DFT results

FeCoPI (Pmm2), freestanding sheet, layer number N = 1 / DFT (LDA) / density of states N(E) averaged over approximately E_F ± 0.2 eV: 0.604 states/eV per atom
Y2ScRh3 (Cmmm), (100) surface, 9.4 Å film / r2SCAN+SOC (remark: doubtful: it includes the strain energy of another functional's geometry) / surface energy γ: 1.50 J/m²
Ni4PdAg3 (Fmmm) / DFT-r2SCAN / density of states N(E) averaged over approximately E_F ± 0.4 eV: 0.852 states/eV per atom / electron spin polarization in an energy window around E_F: -64.78 % / max. atomic spin moment m_s: 0.658 μB
Ba3ScTa2O9 (P-3m1), neutral O interstitial, 30-atom cell, from the pure elements / WC (remark: doubtful: it includes the strain energy of another functional's geometry) / E_f: -1.02 eV
La2Y4Sn3O2 (I4/mmm), (101) slab, slab thickness = 13.7 Å / DFT-HSE06 / vacuum work function: 2.64 eV
BaRh2P2 (I4/mmm), Ir substituting for Rh, 1 in 10 / MACE-MPA-0 (machine-learned potential) / energy of substitution: 0.30 eV
Ta4Mo, film with its surfaces parallel to the (001) planes, parent-cubic {100} orientation, thickness of about 8 Å, with replacement of the outermost tantalum by zirconium / DFT-PBEsol (remark: doubtful) / density of states N(E) averaged over approximately E_F ± 0.2 eV: 0.990 states/eV per atom
NbRuP (Pnma) / DFT-HSE06 (remark: doubtful: it includes the strain energy of another functional's geometry) / E_f: -1.07 eV atom⁻¹
ordered Sn0.25Ge0.75 (Cm), bismuth atom occupying a germanium lattice site (site 10 of 12), 1 of 36 replaced / PET-OMat-S (machine-learned potential) / energy of substitution: 0.57 eV
AuSnAs (P3m1), lead atom occupying a tin lattice site, 1 of 9 replaced / DFT-r2SCAN / density of states N(E) averaged over approximately E_F ± 0.4 eV: 0.479 states/eV per atom
lithium hexachloroiridate(IV) (R-3), freestanding sheet, 2 monolayers / DFT-HSE06 / max. atomic spin moment m_s: 0.673 μB
ordered In0.5Ga0.5As0.25Sb0.75 (Pm) / DFT-HSE06 / calculated gap between the highest occupied and lowest unoccupied levels: 0.000 eV
Mg6Se2STe3 (P31m) / DFT-HSE06 / volume: 29.1 Å^3/atom
MnBSi (P21/m), (010) slab, slab thickness = 7.1 Å / DFT-PBEsol / ⟨d_NN⟩: 1.933 Å / slab thickness between the outermost nuclei: 5.978 Å / shortest interatomic distance: 1.711 Å
Pt8Al, film with its surfaces parallel to the (100) planes, parent-cubic {110} orientation, with a thickness of about 8 Å / v2-sregTM / density of states N(E) averaged over approximately E_F ± 0.2 eV: 1.172 states/eV per atom
La2MnGaO6 (R-3) / r2SCAN+rVV10 (remark: doubtful: it includes the strain energy of another functional's geometry) / mixing enthalpy with respect to R-3c LaGaO3 and R-3c LaMnO3: 39.17 meV atom⁻¹
eta-carbide Nb3Cr3C, tungsten atom occupying a chromium lattice site (6-fold site), 1 of 12 replaced / DFT-r2SCAN / lattice constant a: 11.55 Å / average distance from the dopant site to its 6 nearest neighbors: 2.533 Å / change in cell volume per atom: 1.290 %
Ru2CoNi3 (P3m1), (11-20) slab, slab thickness = 3.9 Å / DFT-PBEsol / ⟨d_NN⟩: 2.331 Å / slab thickness between the outermost nuclei: 2.487 Å / shortest interatomic distance: 2.209 Å
NiCuAl2 (R3m), (11-20) slab, slab thickness = 8.2 Å / DFT-r2SCAN / vacuum work function: 4.30 eV
AgInGa4Te8 (C2) / mBEEF / calculated widest band gap in the vicinity of the Fermi level: 0.500 eV / calculated gap between the highest occupied and lowest unoccupied levels: 0.500 eV
La5Sn2Ge (Pbam), (010) slab, slab thickness = 12.7 Å / DFT-r2SCAN / vacuum work function: 2.63 eV
CsSrSb (P4/nmm) / DFT-PBEsol / elastic constant C44: 4.50 GPa / Poisson's ratio (Voigt–Reuss–Hill average): 0.300 / polycrystalline P-wave velocity: 2.520 km/s / polycrystalline shear wave velocity: 1.347 km/s / Θ_D (elastic): 124.8 K
RhPS (P213) / MACE-MPA-0+D3(BJ) (machine-learned potential) / E_f: -0.84 eV atom⁻¹
TaPt2Ni (Pmmn), (100) slab, slab thickness = 6.6 Å / DFT-HSE06 / density of states N(E) averaged over approximately E_F ± 0.2 eV: 0.259 states/eV per atom